HSE06 predicts that Ir5Ag3S9 [C2/m, monoclinic] has a calculated Eg (with SOC) of 0.63 eV, a calculated density of 8.18 g/cc and an E_compound − E_competing phases of 80 meV per atom.
HSE06 gives Ti4MnPb5O15 [P4, tetragonal] a calculated Eg (with SOC) of 1.30 eV.
HSE06 gives Ti7HfBa8O24 [I4mm, tetragonal] a calculated Eg (with SOC) of 3.34 eV.
r2SCAN's bands with HSE06's correction to the gap (with spin-orbit coupling) predicts that V2Cu3Ag3Te8 [R3m, rhombohedral] (temperature: 600, carriers: electrons, doping: 19) has a calculated Eg (with SOC) of 1.07 eV.
r2SCAN's bands with HSE06's correction to the gap (with spin-orbit coupling) gives Nb3LaS6 [P6_322, hexagonal] (temperature: 900, carriers: holes, doping: 19) a calculated Eg (with SOC) of 1.19 eV.
HSE06 gives InY17Ba6O32 [Pm, monoclinic] a calculated Eg (with SOC) of 2.73 eV.
HSE06 predicts that W3Nb2HfMgLi2O18 [P3, trigonal] has a calculated Eg (with SOC) of 4.44 eV.
r2SCAN gives Al3LiGeSb2 [Imm2, orthorhombic] (temperature: 300, carriers: holes, doping: 19) a calculated Eg (with SOC) of 0.91 eV.
r2SCAN's bands with HSE06's correction to the gap (with spin-orbit coupling) predicts that Sr3LaBi3 [P213] (temperature: 600, carriers: electrons, doping: 19) has a calculated Eg (with SOC) of 0.66 eV.
r2SCAN predicts that SbAsTe3 [C2/m, monoclinic] (temperature: 600, carriers: electrons, doping: 19) has a calculated Eg (with SOC) of 0.17 eV.